crystal & space group & case & functional & lowest optical phonon at the zone centre (negative if imaginary) [cm⁻¹] \\
\hline
S2 Se4 Sn1 Ti2 & P3m1 & at the lattice parameters of Hf$_{2}$SnS$_{2}$Se$_{4}$ & r2SCAN+D3(BJ) & 15.83 \\
BeCdO2 & Pmn21 & - & HSE06 hybrid DFT & 74.21 \\
Ag2 Ge1 S4 Sr1 & I222 & - & HSE06 hybrid DFT & 40.39 \\
BiSbTe5 & Cm & -1% uniaxial strain along [010] & r2SCAN+D3(BJ) & 32.38 \\